Simulation summary

crystal & symmetry & case & method & atomic volume [Å³ per atom] \\
\hline
LiZnAuSn & F-43m & at 4.5 GPa & PET-OMAD-S (machine-learned potential) & 16.2 \\